Simulation summary

triclinic SbBO₃ in P1̄, isolated sheet, 1 layer by DFT (LDA) -> conduction-band effective mass 1.19 m0
Ga5P3As2 in Imm2 by rSCAN (remark: doubtful) -> conduction-band effective mass 0.10 m0
orthorhombic In₄CuLiP₂S₄ in Pmn2₁ by DFT (PBEsol) (remark: doubtful: the gap is so narrow that the bands may be inverted) -> conduction-band effective mass 0.07 m0
trigonal LaH₂I in P3̄m1 by PBEsol+D3 -> conduction-band effective mass 0.79 m0
KRb3Al4As4O2 in P1 by hybrid DFT (HSE06) -> conduction-band effective mass 0.23 m0
orthorhombic HRhS₂ in Pmn2₁, isolated sheet, 1 layer by r2SCAN+D3(BJ) (remark: doubtful) -> conduction-band effective mass 0.18 m0
tetragonal CuKH₂ in I4̄2d by MN12-L (remark: doubtful) -> conduction-band effective mass 0.45 m0
monoclinic Rb₄HClBr₂ in P2/m by DFT (PBEsol) (remark: doubtful) -> conduction-band effective mass 0.85 m0
monoclinic Al₄Ga₂In₃ScN₁₀ in C2 by MS0 -> conduction-band effective mass 0.25 m0
rhombohedral Bi₂PbPo₄ in R3̄m, isolated sheet, 2 layers by rVV10 (remark: doubtful: the gap is so narrow that the bands may be inverted) -> conduction-band effective mass 0.04 m0
Sn2OFBr in Cmme by r2SCAN+D3(BJ)-ATM -> conduction-band effective mass 0.33 m0
monoclinic Ca₅As₄P₄ in C2/m by r2SCAN+D3(BJ) -> conduction-band effective mass 0.45 m0